formula; symmetry; case; method; N(E) within ~0.2 eV of E_F [states/eV per atom]; average band velocity magnitude at E_F [10⁵ m/s]; spin polarization near the Fermi level [%]; maximum local spin moment [μ_B]; lab value
tetragonal Pd-Fe compound PdFe; P4/mmm, No. 123; in the NiFe lattice; PW91; 0.549; 5.249; -29.52; 2.632; unstrained PdFe (disordered fcc, Fm-3m): ordered moment = 2.85 μB (for Fe, atomically disordered, neutron diffraction)